Calculated properties

B solute at the (10-13)[1-210] symmetrical tilt grain boundary in hcp Ru, one solute atom per 0.67 nm²
functional: DFT (PBEsol)
remark: the same calculation in r2SCAN missed its lab check
segregation energy from an interstitial site in bulk Ru (negative if bound) (most stable site): -2.07 eV